DFT results

* Ni2Al3 (space group P-3m1), S_i center, most stable site, S replaces Ni and kicks it off its lattice site, S bonded to 7 Al, displaced Ni off-lattice, S referenced to S2 gas: r²SCAN+rVV10 on rescaled r²SCAN geometries (remark: not checked against measurements; the lowest interstitial has a host atom off its site, which may take a high barrier to reach; in the undisturbed crystal it would dissolve less, bind to vacancies more strongly and perhaps move faster) solution energy without ZPE correction 0.53 eV, solution energy including r2SCAN zero-point energy 0.55 eV
* interstitially incorporated Ni in amorphous TiSi2O6, q = +3, midgap Fermi level, mean over the most stable site in each supercell: HSE06 on r²SCAN geometries (remark: not checked against measurements; a learned potential made the glass; the glass settled further in some cells; charge or spin leaves the guest in some cells; an electronic state is unsure) formation energy with μ_Ni set to the energy of an isolated Ni atom -1.22 eV
* interstitially incorporated Mo in amorphous TiSi2O6, q = +2, midgap Fermi level, mean over the most stable site in each supercell: HSE06 on r²SCAN geometries (remark: not checked against measurements; a learned potential made the glass) formation energy with μ_Mo set to the energy of an isolated Mo atom -4.58 eV
* V2AlC (space group P63/mmc), B trapped at a vacancy of V, B next to 3 C, including the vacancy's formation, B taken from α-rhombohedral B, removed V referred to the pure element: RPBE on rescaled r²SCAN geometries (remark: not checked against measurements) solution energy without ZPE correction 3.46 eV
* Ta2AlC (space group P6_3/mmc), Sn_C center: PBEsol on r²SCAN geometries (remark: not checked against measurements) heat of solution of tin (references: bulk Sn, diamond-phase carbon) 9.08 eV
* interstitially incorporated Sr in amorphous Si2N2O, q = +2, midgap Fermi level, mean over the most stable site in each supercell: r²SCAN (remark: not checked against measurements; a learned potential made the glass; the guest binds to a flaw of the glass in some cells) E_sol vs. bulk Sr -1.65 eV, formation energy with μ_Sr set to the energy of an isolated Sr atom -3.48 eV
* scandium trialuminide (space group Pm-3m), Bi_Sc center: PBEsol on r²SCAN geometries (remark: not checked against measurements) defect formation energy of dissolved Bi, chemical potentials fixed by bulk Bi and bulk Sc 4.58 eV
* Ru2Al3 (space group I4/mmm), Ge_Ru center: PBEsol on r²SCAN geometries (remark: not checked against measurements) defect formation energy of dissolved Ge, chemical potentials fixed by bulk Ge and bulk Ru 2.09 eV
* amorphous-phase LaAlO3, one He atom, at one cell's lowest site, centred 2.56 Å from the nearest atom of the undisturbed glass, closest contacts He to O 2.62 Å and He to O 2.62 Å: rev-vdW-DF2 on r²SCAN+rVV10 geometries (remark: not checked against measurements; a learned potential made the glass) incorporation energy E_inc (free-gas reference, negative means bound) 0.22 eV
* tantalum(III) nitride (space group P-6m2), Sn_Ta center: optB86b-vdW on r²SCAN geometries (remark: not checked against measurements) defect formation energy of dissolved Sn, chemical potentials fixed by bulk Sn and bulk Ta 5.16 eV
* RuSi (space group Pm-3m), Mo on Ru's site: PBEsol on r²SCAN geometries (remark: not checked against measurements; may not be converged with the cell's size) defect formation energy of dissolved Mo, chemical potentials fixed by bulk Mo and bulk Ru 0.68 eV
* nickel disilicide (space group Fm-3m), Co_Ni center: optB86b-vdW on r²SCAN geometries (remark: not checked against measurements) defect formation energy of dissolved Co, chemical potentials fixed by bulk Co and bulk Ni -0.65 eV
* one Ir atom incorporated in the a-SiC:H network with 42% H, q = -1, midgap Fermi level, mean over the most stable site in each supercell: r²SCAN+rVV10 on r²SCAN geometries (remark: not checked against measurements; the glass is a bond-switching model) E_sol vs. bulk Ir 0.63 eV, formation energy with μ_Ir set to the energy of an isolated Ir atom -6.95 eV
* hafnium metal (space group P6_3/mmc), C_i center, lowest-energy site, C coordinated by 6 Hf, relative to C in diamond: r²SCAN+rVV10 on rescaled r²SCAN geometries (remark: the same calculation in r2SCAN missed its lab check on heats of solution) solution energy without ZPE correction -2.15 eV
* interstitially incorporated Mn in amorphous Al2O3, q = +2, midgap Fermi level, mean over the most stable site in each supercell: PBEsol on r²SCAN geometries (remark: not checked against measurements; a learned potential made the glass; the glass settled further in some cells) E_sol vs. bulk Mn 0.83 eV, formation energy with μ_Mn set to the energy of an isolated Mn atom -3.73 eV
* OsAl (space group Pm-3m), W_Os center: optB86b-vdW on r²SCAN geometries (remark: not checked against measurements; may not be converged with the cell's size) defect formation energy of dissolved W, chemical potentials fixed by bulk W and bulk Os 1.10 eV